First-principles data

crystal	system	method	remark	result
hydroxylated monoclinic ZrO2(-111), with 4.5 bridging OH per nm², carrying the product of O-H* + MoO2(acac)2 → O-MoO2(acac)* + Hacac	reaction MoO2(acac)* + H2 → MoHO2* + Hacac, 1.33 nm² cell, gas at 10 Pa	transition-state theory on ωB97M-V//r2SCAN+rVV10	not checked against measurements	activation energy of the reaction from the adsorbed state, from the local Arrhenius slope at 250 °C 1.67 eV; log10 of the surface reaction rate constant relative to the adsorbed state, k in s⁻¹, T = 250 °C -4.6; base-10 logarithm of the reverse rate coefficient in s⁻¹ at 250 °C 4.7; Arrhenius desorption energy E_des of the gaseous product, T = 250 °C 0.68 eV; lg(k_des/s⁻¹) for gaseous product desorption, T = 250 °C 11.2; log10 of the probability of reaction per gas-surface collision at 250 °C -17.4
non-crystalline HfO2 with 6.7 surface OH groups per square nanometer	reaction O-H* + GaMe3 → O-GaMe2* + CH4 (GaMe3 = trimethylgallium) at a full inhibitor layer of (dimethylamino)trimethylsilane (bound by SiMe3(NMe2) + H* → SiC3H9* + C2H7N; 2.5 per nm²), less one molecule per cell,, 1.19 nm² cell	ωB97M-V//r2SCAN+rVV10	not checked against measurements; one patch of a glass that a learned potential made	TS energy relative to separated reactants -0.60 eV; activation energy from the adsorbed state 0.53 eV; TS energy on the inhibited surface relative to that on the uninhibited surface, each at its best site -0.23 eV; reaction energy from the separated reactants to the adsorbed products -2.61 eV; reaction energy between isolated reactants and isolated products -2.30 eV
Cu(111) (clean surface)	bis(ethylcyclopentadienyl)ruthenium adsorbed on a full inhibitor layer of p-toluidine (bound by toluidine → C7H8N* + ½ H2; 4.0 per nm²), 1.48 nm² cell, gas at 10 Pa	transition-state theory on rev-vdW-DF2//r2SCAN+rVV10	not checked against measurements; with estimated vibrations	lg θeq for molecular adsorption at 250 °C, with no reactions considered -9.8
W(110) (clean surface)	reaction [C4H9S]* + MoOF4 → F* + [C4H9S]MoOF3* at a full inhibitor layer of butanethiol (bound by BuSH → C4H9S* + ½ H2; 6.1 per nm²), 1.48 nm² cell	optB88-vdW//r2SCAN+rVV10	not checked against measurements	reaction energy from the separated reactants to the adsorbed products -0.97 eV